Relaxed structures from a DFT study of In on Ga's site at the perfect screw dislocation in GaP (F-43m)

They can include metastable forms and reference structures, such as a clean host or a free molecule. Learned potentials proposed many of the starting structures, and made any amorphous part.

The defect in the dipole's cell (Ga287InP288, charge +1, net moment 1 μB), relaxed in r2SCAN:
576
Lattice="20.4179 -18.8984 1.9269 19.8643 18.8984 -1.9277 0 0 15.4207" pbc="T T T"
Ga 28.946 9.843 -0.945
P 13.31 8.98 -0.709
P 26.7 9.116 -0.728
Ga 13.305 6.621 -0.64
Ga 15.534 9.784 -0.569
Ga 24.448 13.04 -0.577
P 17.792 5.889 -0.478
P 24.478 5.946 -0.541
Ga 20.012 6.699 -0.463
P 20.005 9.059 -0.507
Ga 22.229 9.869 -0.547
P 15.533 12.145 -0.536
P 22.222 12.23 -0.489
Ga 17.753 12.956 -0.453
Ga 17.816 3.531 -0.335
P 17.734 15.315 -0.312
Ga 19.946 16.137 -0.286
P 13.639 -0.486 0.048
Ga 15.788 0.366 -0.036
Ga 22.309 0.417 -0.041
Ga 39.166 0.388 0.019
P 19.877 18.492 -0.032
Ga 5.567 0.459 0.096
Ga 28.876 0.476 0.287
P 24.696 -3.525 0.392
Ga 13.576 -2.842 0.37
P 5.477 2.806 0.37
Ga 34.616 3.474 0.402
Ga 26.917 -2.711 0.488
P 32.402 2.63 0.56
Ga 7.702 3.553 0.611
Ga 11.351 -6.05 0.739
P 11.394 -3.733 0.661
P 7.702 5.924 0.716
P 29.224 -6.684 0.826
Ga 30.078 6.69 0.854
P 30.083 9.05 0.934
Ga 9.933 6.666 1.034
P 9.939 9.033 0.958
P 9.09 -6.697 1.067
Ga 31.446 -5.925 1.164
P 27.826 5.999 1.153
Ga 12.18 9.774 1.174
Ga 25.582 9.9 1.236
P 31.433 -3.532 1.257
P 12.235 2.678 1.298
Ga 27.827 3.669 1.251
P 14.437 5.856 1.331
P 25.587 12.261 1.306
Ga 6.767 -2.661 1.45
Ga 16.661 6.657 1.427
Ga 23.357 6.734 1.394
P 16.655 9.018 1.376
P 23.356 9.094 1.365
Ga 18.878 9.826 1.422
Ga 14.408 12.926 1.378
P 4.554 -3.496 1.517
Ga 33.677 -2.817 1.526
P 10.302 -0.553 1.503
P 25.622 2.797 1.527
Ga 14.449 3.493 1.474
P 21.136 5.921 1.472
P 18.87 12.186 1.47
Ga 21.09 12.996 1.463
P 18.933 2.74 1.632
Ga 21.139 3.561 1.619
P 21.059 15.354 1.615
P 33.55 -0.465 1.826
Ga 12.44 0.353 1.848
P 23.406 -0.383 1.926
Ga 2.203 0.422 1.924
Ga 19.019 0.388 1.911
Ga 25.583 0.428 1.85
Ga 35.794 0.359 1.923
P 16.817 -0.436 1.957
P 6.687 -0.324 2.004
P 19.234 -16.156 2.195
Ga 21.448 -15.336 2.213
P 21.331 -3.55 2.212
Ga 16.883 -2.792 2.196
P 21.419 -12.977 2.349
P 14.671 -3.606 2.317
Ga 23.542 -2.731 2.254
P 35.75 2.706 2.282
Ga 4.366 3.586 2.309
Ga 16.944 -12.247 2.389
Ga 23.641 -12.174 2.425
P 16.934 -9.885 2.443
Ga 19.159 -9.078 2.398
P 19.146 -6.717 2.353
Ga 14.683 -5.964 2.443
Ga 21.366 -5.909 2.361
P 14.716 -13.057 2.479
P 23.637 -9.811 2.456
P 25.864 -6.645 2.52
P 28.127 -3.49 2.541
Ga 10.197 -2.799 2.498
Ga 12.459 -9.107 2.646
Ga 25.862 -9.008 2.589
P 8.825 2.884 2.625
Ga 31.228 3.502 2.603
P 12.46 -6.753 2.664
Ga 28.103 -5.87 2.697
P 31.225 5.869 2.707
Ga 8.744 0.563 2.897
Ga 28.882 0.553 2.875
Ga 28.949 9.859 2.91
P 11.078 5.869 3.028
P 32.603 -6.766 3.087
Ga 7.963 -5.858 3.056
P 28.974 2.878 3.117
Ga 11.076 3.496 3.124
Ga 26.701 6.753 3.124
P 26.709 9.109 3.13
P 7.987 -3.483 3.218
Ga 30.343 -2.821 3.241
Ga 13.306 6.646 3.218
P 13.299 9.014 3.151
P 24.48 5.954 3.314
P 20.003 9.053 3.348
Ga 15.529 9.796 3.287
Ga 22.226 9.862 3.309
P 15.522 12.159 3.321
Ga 24.446 13.031 3.274
P 34.818 -3.611 3.434
Ga 24.489 3.596 3.435
P 17.786 5.878 3.377
Ga 20.006 6.693 3.39
P 22.222 12.222 3.365
Ga 17.745 12.964 3.404
Ga 3.408 -2.722 3.503
P 15.582 2.701 3.461
Ga 17.8 3.518 3.523
P 17.718 15.325 3.548
Ga 37.032 -2.794 3.555
P 22.28 2.779 3.557
Ga 19.933 16.143 3.575
P 3.267 -0.377 3.833
P 36.974 -0.437 3.794
P 26.828 -0.329 3.768
Ga 15.625 0.356 3.825
Ga 22.336 0.426 3.828
Ga 39.18 0.388 3.844
P 19.85 18.498 3.838
P 13.381 -0.46 3.922
P 20.148 -0.406 3.858
Ga 5.448 0.427 3.918
Ga 32.611 0.357 3.885
P 22.57 -16.122 4.118
P 18.008 -3.581 4.136
Ga 20.218 -2.762 4.112
Ga 18.107 -15.377 4.153
P 24.693 -3.504 4.24
Ga 13.524 -2.809 4.224
P 30.477 -0.566 4.206
P 5.489 2.797 4.227
P 18.072 -13.016 4.295
Ga 20.296 -12.205 4.284
P 20.284 -9.843 4.327
P 22.5 -6.674 4.312
Ga 18.031 -5.94 4.275
Ga 26.903 -2.672 4.309
Ga 34.618 3.503 4.264
P 24.762 -12.954 4.359
Ga 13.597 -12.265 4.449
Ga 15.817 -9.107 4.386
Ga 22.51 -9.038 4.368
P 15.811 -6.748 4.356
Ga 24.725 -5.87 4.403
P 32.399 2.683 4.421
Ga 26.986 -12.17 4.532
P 13.593 -9.909 4.524
P 26.985 -9.811 4.539
P 11.278 -3.509 4.497
Ga 7.691 3.671 4.507
Ga 11.3 -5.903 4.587
P 7.685 6.001 4.585
P 29.23 -6.704 4.682
Ga 30.079 6.682 4.695
Ga 29.221 -9.067 4.761
P 9.941 9.046 4.816
P 30.081 9.044 4.781
P 9.08 -6.673 4.929
Ga 9.937 6.681 4.889
Ga 31.491 -6.062 5.009
P 27.839 5.954 5.013
P 31.536 -3.74 5.087
Ga 27.819 3.597 5.072
Ga 12.178 9.785 5.06
Ga 25.576 9.893 5.087
P 12.221 2.629 5.183
P 14.43 5.838 5.182
Ga 23.352 6.73 5.248
P 16.654 9.015 5.227
P 23.352 9.089 5.221
P 25.574 12.249 5.164
Ga 14.405 12.926 5.249
Ga 6.787 -2.698 5.278
Ga 14.439 3.469 5.337
P 21.133 5.922 5.326
Ga 16.655 6.651 5.281
Ga 18.878 9.825 5.275
P 18.873 12.187 5.32
Ga 21.096 13 5.315
P 4.561 -3.51 5.366
Ga 33.721 -2.85 5.378
P 25.612 2.818 5.378
Ga 8.716 0.521 5.514
P 18.941 2.742 5.478
Ga 21.152 3.564 5.46
P 21.07 15.36 5.463
Ga 25.687 0.474 5.649
P 33.792 -0.489 5.693
Ga 19.011 0.388 5.731
P 6.579 -0.373 5.792
P 16.817 -0.441 5.75
P 23.485 -0.367 5.78
Ga 2.194 0.423 5.81
Ga 35.947 0.363 5.783
Ga 12.349 0.317 5.917
P 19.239 -16.157 6.044
Ga 16.876 -2.795 6.035
Ga 21.451 -15.341 6.064
P 14.666 -3.612 6.14
P 21.348 -3.538 6.075
Ga 23.563 -2.72 6.115
P 35.777 2.706 6.122
P 21.422 -12.981 6.202
Ga 16.951 -12.236 6.246
P 19.153 -6.709 6.213
Ga 21.376 -5.9 6.219
Ga 4.362 3.585 6.15
P 14.724 -13.037 6.344
Ga 23.644 -12.176 6.28
P 16.939 -9.875 6.302
P 23.634 -9.815 6.31
Ga 19.164 -9.07 6.256
Ga 14.681 -5.97 6.283
Ga 25.862 -9.028 6.438
P 25.854 -6.664 6.369
P 28.085 -3.521 6.365
P 8.82 2.76 6.415
Ga 12.456 -9.11 6.466
P 12.453 -6.752 6.459
Ga 28.085 -5.89 6.54
P 30.469 -0.589 6.495
Ga 31.228 3.522 6.453
Ga 10.196 -2.895 6.566
P 31.214 5.882 6.564
Ga 28.945 9.84 6.764
Ga 7.943 -5.873 6.923
Ga 30.33 -2.915 6.892
P 10.289 -0.571 6.91
P 11.065 5.863 6.878
P 32.595 -6.753 6.999
P 28.97 2.842 6.971
Ga 11.037 3.496 6.954
Ga 26.697 6.753 6.962
P 13.31 8.981 7.001
P 26.703 9.104 6.976
P 7.947 -3.512 7.104
Ga 13.304 6.622 7.07
Ga 15.533 9.785 7.142
Ga 24.447 13.042 7.131
P 17.792 5.889 7.231
P 24.478 5.952 7.169
Ga 20.011 6.7 7.245
P 20.005 9.06 7.203
Ga 22.229 9.868 7.163
P 15.533 12.147 7.175
P 22.223 12.229 7.221
P 34.808 -3.611 7.321
P 15.607 2.708 7.319
Ga 24.48 3.596 7.304
Ga 17.753 12.957 7.258
Ga 37.021 -2.795 7.427
Ga 3.421 -2.712 7.351
P 22.271 2.779 7.408
Ga 17.813 3.532 7.37
P 17.733 15.316 7.398
Ga 19.945 16.137 7.424
Ga 32.521 0.323 7.535
Ga 28.78 0.596 7.563
P 3.349 -0.364 7.692
P 20.12 -0.402 7.699
P 26.709 -0.385 7.704
P 36.963 -0.441 7.711
Ga 15.787 0.366 7.673
Ga 22.323 0.425 7.658
Ga 39.161 0.388 7.732
P 19.875 18.492 7.679
P 13.638 -0.487 7.758
Ga 5.567 0.46 7.807
P 22.563 -16.12 7.978
Ga 18.121 -15.366 8.004
P 17.993 -3.574 7.987
Ga 20.206 -2.757 7.962
P 18.081 -13.01 8.149
Ga 20.302 -12.203 8.137
Ga 18.022 -5.935 8.129
P 24.708 -3.513 8.103
Ga 13.575 -2.842 8.079
P 5.477 2.806 8.081
Ga 34.624 3.48 8.094
P 24.763 -12.952 8.217
P 20.289 -9.843 8.182
Ga 15.809 -9.099 8.242
Ga 22.513 -9.039 8.223
P 15.799 -6.738 8.211
P 22.503 -6.677 8.169
Ga 26.941 -2.729 8.207
P 32.402 2.638 8.224
Ga 13.59 -12.244 8.306
Ga 24.729 -5.878 8.26
Ga 7.701 3.553 8.322
Ga 26.983 -12.151 8.417
P 13.576 -9.879 8.379
P 26.986 -9.794 8.407
Ga 11.35 -6.052 8.449
P 11.393 -3.735 8.371
P 7.702 5.924 8.426
P 29.222 -6.68 8.535
Ga 29.228 -9.053 8.62
Ga 30.087 6.687 8.561
P 30.084 9.047 8.643
Ga 9.933 6.666 8.744
P 9.939 9.034 8.668
P 9.089 -6.7 8.778
Ga 31.442 -5.912 8.871
Ga 27.8 3.674 8.89
P 27.829 6.002 8.864
Ga 12.179 9.777 8.881
Ga 25.581 9.901 8.937
P 31.418 -3.509 8.962
P 12.235 2.678 9.008
P 14.437 5.856 9.04
P 25.587 12.262 9.012
Ga 16.661 6.657 9.137
Ga 23.355 6.733 9.105
P 16.656 9.018 9.086
P 23.356 9.093 9.075
Ga 18.878 9.825 9.132
Ga 14.406 12.93 9.087
P 4.554 -3.495 9.226
Ga 33.667 -2.81 9.236
Ga 6.768 -2.661 9.159
P 10.302 -0.553 9.213
P 25.612 2.812 9.238
Ga 14.449 3.494 9.184
P 21.135 5.922 9.18
P 18.87 12.186 9.18
Ga 21.091 12.996 9.173
P 18.932 2.741 9.332
Ga 21.138 3.563 9.312
P 21.06 15.353 9.325
P 33.522 -0.458 9.541
P 23.408 -0.38 9.633
Ga 2.202 0.423 9.634
Ga 12.439 0.353 9.558
Ga 19.019 0.388 9.615
Ga 35.777 0.36 9.636
Ga 25.574 0.459 9.563
P 16.818 -0.435 9.664
P 6.688 -0.324 9.714
P 19.231 -16.155 9.906
Ga 21.446 -15.336 9.925
P 21.336 -3.547 9.922
Ga 16.883 -2.792 9.904
P 14.671 -3.605 10.026
Ga 23.549 -2.731 9.966
P 35.735 2.708 9.989
Ga 4.365 3.585 10.02
P 21.418 -12.977 10.059
Ga 16.947 -12.245 10.098
Ga 23.641 -12.175 10.135
Ga 19.16 -9.077 10.108
P 19.148 -6.715 10.062
Ga 21.369 -5.907 10.071
P 14.718 -13.053 10.186
P 16.935 -9.883 10.152
P 23.637 -9.811 10.166
P 25.864 -6.644 10.232
Ga 14.683 -5.964 10.153
Ga 10.197 -2.8 10.208
Ga 25.862 -9.009 10.299
P 28.125 -3.493 10.266
P 8.825 2.884 10.335
Ga 31.306 3.485 10.268
Ga 12.46 -9.107 10.356
P 12.46 -6.753 10.374
Ga 28.105 -5.878 10.412
P 31.229 5.857 10.415
Ga 8.745 0.563 10.607
Ga 28.951 9.86 10.62
P 29.057 2.833 10.657
P 11.079 5.869 10.738
P 32.601 -6.762 10.792
Ga 7.964 -5.858 10.765
Ga 11.077 3.496 10.835
Ga 26.694 6.772 10.826
P 26.705 9.123 10.832
P 7.987 -3.483 10.928
Ga 28.8 0.56 10.877
Ga 13.306 6.647 10.927
P 13.299 9.014 10.858
Ga 30.338 -2.826 10.968
P 24.479 5.954 11.028
Ga 15.529 9.797 10.996
Ga 22.227 9.862 11.018
P 15.522 12.16 11.029
Ga 24.446 13.031 10.983
P 34.814 -3.607 11.141
Ga 24.452 3.597 11.148
P 17.786 5.878 11.087
Ga 20.006 6.692 11.1
P 20.003 9.052 11.058
P 22.222 12.221 11.075
Ga 17.746 12.964 11.114
Ga 3.408 -2.722 11.212
P 15.584 2.701 11.169
Ga 17.803 3.517 11.229
Ga 37.029 -2.792 11.264
P 22.253 2.775 11.256
P 17.718 15.325 11.255
Ga 19.933 16.143 11.283
P 3.268 -0.377 11.543
P 26.749 -0.353 11.502
P 36.967 -0.435 11.502
Ga 15.626 0.356 11.533
Ga 22.326 0.421 11.538
P 19.85 18.498 11.545
P 13.381 -0.459 11.631
P 20.14 -0.41 11.564
Ga 5.449 0.427 11.628
Ga 32.594 0.366 11.616
Ga 39.175 0.388 11.553
P 22.568 -16.122 11.829
P 18.005 -3.583 11.844
Ga 20.214 -2.765 11.821
Ga 18.098 -15.379 11.862
Ga 13.524 -2.808 11.933
P 5.489 2.797 11.937
P 18.069 -13.018 12.006
Ga 20.294 -12.208 11.995
P 20.282 -9.846 12.038
P 22.497 -6.678 12.024
Ga 18.03 -5.942 11.984
P 24.685 -3.51 11.958
P 30.47 -0.583 12.02
Ga 34.611 3.498 11.982
P 24.761 -12.955 12.069
Ga 15.818 -9.108 12.096
Ga 22.508 -9.042 12.078
P 15.81 -6.749 12.065
Ga 24.722 -5.877 12.117
Ga 26.903 -2.708 12.051
P 32.389 2.684 12.147
Ga 13.599 -12.266 12.16
Ga 26.985 -12.171 12.242
P 13.594 -9.91 12.233
P 26.984 -9.813 12.25
P 11.278 -3.507 12.207
Ga 7.691 3.67 12.218
Ga 11.301 -5.901 12.297
P 7.685 6.001 12.295
P 29.23 -6.708 12.395
Ga 30.1 6.7 12.408
Ga 29.221 -9.071 12.472
P 9.942 9.043 12.527
P 30.094 9.058 12.491
P 9.081 -6.672 12.638
Ga 9.938 6.679 12.599
Ga 31.493 -6.068 12.718
P 27.849 6.049 12.718
P 31.54 -3.748 12.802
In 27.839 3.532 12.82
Ga 12.179 9.782 12.77
Ga 25.574 9.896 12.797
P 12.223 2.63 12.893
P 14.431 5.838 12.892
P 16.654 9.014 12.936
P 23.352 9.089 12.932
P 25.574 12.251 12.874
Ga 6.787 -2.698 12.988
Ga 14.442 3.469 13.047
P 21.132 5.921 13.037
Ga 16.656 6.65 12.991
Ga 23.351 6.729 12.964
Ga 18.878 9.824 12.985
P 18.873 12.187 13.029
Ga 14.407 12.924 12.958
Ga 21.096 13 13.025
P 4.562 -3.511 13.075
Ga 33.723 -2.846 13.09
P 25.476 2.753 13.108
Ga 8.717 0.521 13.224
P 18.937 2.741 13.188
Ga 21.146 3.563 13.174
P 21.07 15.36 13.172
P 33.788 -0.487 13.41
Ga 19.009 0.386 13.441
Ga 25.634 0.43 13.429
P 6.579 -0.373 13.502
P 16.816 -0.441 13.46
P 23.441 -0.398 13.495
Ga 2.195 0.422 13.519
Ga 35.943 0.364 13.494
Ga 12.351 0.317 13.627
Ga 16.876 -2.794 13.745
P 19.231 -16.158 13.755
Ga 21.446 -15.342 13.774
P 14.666 -3.61 13.85
P 21.33 -3.553 13.785
Ga 23.54 -2.741 13.834
P 35.769 2.705 13.841
P 21.419 -12.982 13.913
P 19.146 -6.716 13.923
Ga 21.367 -5.912 13.931
Ga 4.362 3.584 13.86
Ga 16.947 -12.24 13.958
Ga 23.642 -12.178 13.991
P 16.935 -9.88 14.013
P 23.632 -9.818 14.021
Ga 19.159 -9.076 13.966
Ga 14.684 -5.967 13.993
P 14.72 -13.041 14.057
Ga 25.86 -9.032 14.149
P 25.852 -6.668 14.081
P 28.09 -3.528 14.09
P 8.821 2.76 14.125
Ga 12.465 -9.101 14.176
P 12.457 -6.745 14.169
Ga 31.209 3.504 14.224
Ga 28.083 -5.896 14.254
Ga 10.196 -2.894 14.277
P 30.456 -0.606 14.317
P 31.205 5.87 14.282
Ga 7.944 -5.872 14.634
Ga 30.347 -2.931 14.618
P 10.29 -0.57 14.62
P 11.065 5.863 14.588
P 32.598 -6.758 14.708
Ga 11.038 3.496 14.664
Ga 26.691 6.77 14.686
P 7.948 -3.511 14.815
P 29.032 2.703 14.853
P 34.813 -3.614 15.029
P 15.609 2.708 15.031
Ga 24.451 3.587 15.05
Ga 37.025 -2.796 15.136
Ga 3.422 -2.713 15.061
P 22.248 2.773 15.132
Ga 32.52 0.316 15.262
P 3.349 -0.365 15.402
P 20.108 -0.407 15.414
P 26.722 -0.381 15.404
P 36.97 -0.441 15.417
P 22.562 -16.12 15.687
Ga 18.115 -15.369 15.717
P 17.987 -3.578 15.698
Ga 20.198 -2.762 15.675
Ga 20.299 -12.205 15.849
Ga 18.019 -5.939 15.84
P 18.078 -13.013 15.86
P 24.763 -12.953 15.927
P 20.286 -9.846 15.893
Ga 22.51 -9.043 15.934
P 15.796 -6.742 15.922
P 22.498 -6.683 15.88
Ga 13.583 -12.253 16.021
Ga 15.807 -9.104 15.954
Ga 24.723 -5.884 15.971
Ga 26.982 -12.152 16.127
P 13.573 -9.885 16.09
P 26.986 -9.795 16.118
Ga 29.227 -9.056 16.331
